{"formula": "GeAs (germanium arsenide)", "sg": "C2/m", "xc": "r2SCAN", "magnetic moment per atom [μB per atom]": 0.0}
{"formula": "Au1 Li2 Zr1", "sg": "F-43m", "xc": "r2SCAN", "magnetic moment per atom [μB per atom]": 0.2}